DFT results

transition-state theory with Eckart tunneling on ωB97M-V//ωB97X-D3(BJ) gives the gas-phase protolysis MoH2Cp2 + HCl → MoHCp2Cl + H2 (remark: this method missed its lab check on rates) a log10 of the rate constant in cm³ molecule⁻¹ s⁻¹ (100 °C, high-pressure limit) of -27.7, a log10 of the rate constant in cm³ molecule⁻¹ s⁻¹ (200 °C, high-pressure limit) of -24.5, a log10 of the rate constant in cm³ molecule⁻¹ s⁻¹ (300 °C, high-pressure limit) of -22.4 and a log10 of the rate constant in cm³ molecule⁻¹ s⁻¹ (400 °C, high-pressure limit) of -20.9.
transition-state theory with Eckart tunneling on ωB97M-V//ωB97X-D3(BJ) gives the gas-phase oxidative addition Pt(acac)2 + NH3 → PtH(acac)2(NH2) (acac: acetylacetonate) (remark: this method missed its lab check on rates; may be far slower at low pressure) a log10 of the rate constant in cm³ molecule⁻¹ s⁻¹ (100 °C, high-pressure limit) of -36.6, a log10 of the rate constant in cm³ molecule⁻¹ s⁻¹ (200 °C, high-pressure limit) of -31.6, a log10 of the rate constant in cm³ molecule⁻¹ s⁻¹ (300 °C, high-pressure limit) of -28.3 and a log10 of the rate constant in cm³ molecule⁻¹ s⁻¹ (400 °C, high-pressure limit) of -25.9.
transition-state theory with Eckart tunneling on r2SCAN-D4//ωB97X-D3(BJ) gives the gas-phase protolysis Ru(EtCp)(dmpd) + N2H4 → Ru(NH2NH)(dmpd) + EtCpH (EtCpH: 1-ethylcyclopentadiene, dmpd: 2,4-dimethylpentadienyl) (remark: the same calculation in ωB97M-V missed its lab check on rates; part of the path wasn't followed, so the barrier may be higher) a log10 of the rate constant in cm³ molecule⁻¹ s⁻¹ (100 °C, high-pressure limit) of -32.2, a log10 of the rate constant in cm³ molecule⁻¹ s⁻¹ (200 °C, high-pressure limit) of -28.6, a log10 of the rate constant in cm³ molecule⁻¹ s⁻¹ (300 °C, high-pressure limit) of -26.2 and a log10 of the rate constant in cm³ molecule⁻¹ s⁻¹ (400 °C, high-pressure limit) of -24.6.
transition-state theory with Eckart tunneling on PBE0-D3(BJ)//ωB97X-D3(BJ) predicts that the gas-phase ligand exchange AlH(CH3)2 + Zn(C2H5)2 → AlH(C2H5)(CH3) + Zn(C2H5)(CH3) (remark: not checked against measurements; part of the path wasn't followed, so the barrier may be higher; overstated, as the saddle lies below the reactants; another path may be far faster) has a log10 of the rate constant in cm³ molecule⁻¹ s⁻¹ (100 °C, high-pressure limit) of -9.8, a log10 of the rate constant in cm³ molecule⁻¹ s⁻¹ (200 °C, high-pressure limit) of -10.7, a log10 of the rate constant in cm³ molecule⁻¹ s⁻¹ (300 °C, high-pressure limit) of -11.5 and a log10 of the rate constant in cm³ molecule⁻¹ s⁻¹ (400 °C, high-pressure limit) of -12.0.
transition-state theory with Eckart tunneling on ωB97M-V//ωB97X-D3(BJ) gives the gas-phase protolysis Pt(MeCp)(CH3)3 + CH3OH → Pt(CH3O)(CH3)3 + MeCpH (MeCpH: 1-methylcyclopentadiene) (remark: this method missed its lab check on rates) a log10 of the rate constant in cm³ molecule⁻¹ s⁻¹ (100 °C, high-pressure limit) of -29.4, a log10 of the rate constant in cm³ molecule⁻¹ s⁻¹ (200 °C, high-pressure limit) of -25.6, a log10 of the rate constant in cm³ molecule⁻¹ s⁻¹ (300 °C, high-pressure limit) of -23.6 and a log10 of the rate constant in cm³ molecule⁻¹ s⁻¹ (400 °C, high-pressure limit) of -22.3.
transition-state theory with Eckart tunneling on ωB97M-V//ωB97X-D3(BJ) predicts that the gas-phase ligand exchange SiH3N(CH3)2 + AlH3 → SiH4 + AlH2(N(CH3)2) (remark: not checked against measurements; overstated, as the saddle lies below the reactants) has a log10 of the rate constant in cm³ molecule⁻¹ s⁻¹ (100 °C, high-pressure limit) of -9.5, a log10 of the rate constant in cm³ molecule⁻¹ s⁻¹ (200 °C, high-pressure limit) of -10.1, a log10 of the rate constant in cm³ molecule⁻¹ s⁻¹ (300 °C, high-pressure limit) of -10.8 and a log10 of the rate constant in cm³ molecule⁻¹ s⁻¹ (400 °C, high-pressure limit) of -11.2.
transition-state theory with Eckart tunneling on PW6B95-D3(BJ)//ωB97X-D3(BJ) predicts that the gas-phase reaction Si(CH3)3(OCH3) + Si(OH)3(Si(OH)3) → Si(CH3)3(Si(OH)3) + Si(OH)3(OCH3) (second reactant: a molecular model of an oxygen vacancy, which is an Si-Si bond; surface modeled: silica) (remark: not checked against measurements) has a log10 of the rate constant in cm³ molecule⁻¹ s⁻¹ (100 °C, high-pressure limit) of -35.9, a log10 of the rate constant in cm³ molecule⁻¹ s⁻¹ (200 °C, high-pressure limit) of -32.1, a log10 of the rate constant in cm³ molecule⁻¹ s⁻¹ (300 °C, high-pressure limit) of -29.5 and a log10 of the rate constant in cm³ molecule⁻¹ s⁻¹ (400 °C, high-pressure limit) of -27.7.
transition-state theory with Eckart tunneling on PW6B95-D3(BJ)//ωB97X-D3(BJ) predicts that the gas-phase reaction between TiF$_4$ and SiCl$_2$ yielding the insertion product Ti(SiCl$_2$F)F$_3$ (remark: the same calculation in ωB97M-V missed its lab check on rates; a lower saddle may exist; may be far slower at low pressure) has a log10 of the rate constant in cm³ molecule⁻¹ s⁻¹ (100 °C, high-pressure limit) of -14.3, a log10 of the rate constant in cm³ molecule⁻¹ s⁻¹ (200 °C, high-pressure limit) of -14.3, a log10 of the rate constant in cm³ molecule⁻¹ s⁻¹ (300 °C, high-pressure limit) of -14.2 and a log10 of the rate constant in cm³ molecule⁻¹ s⁻¹ (400 °C, high-pressure limit) of -14.2.